Simulation summary

## reaction Ru(EtCp)(dmpd)* + O* → Ru(dmpd)* + cyclo[C(CH2CH3)(O)CHCHCHCH]* on Ru(0001) precovered with 5.0 O per nm², 1.59 nm² cell, dmpd: 2,4-dimethylpentadienyl
RPBE//rev-vdW-DF2 results
remark: a lower path, on which other bonds change too, may exist; DFT didn't follow the whole path
activation energy relative to the separately adsorbed reactants: 1.92 eV

## (CH₃)₃CN* + O* → CH₃C(CH₂)(CH₃)N* + OH* on Mo(110)
RPBE//rev-vdW-DF2 results
activation energy relative to the separately adsorbed reactants: 1.77 eV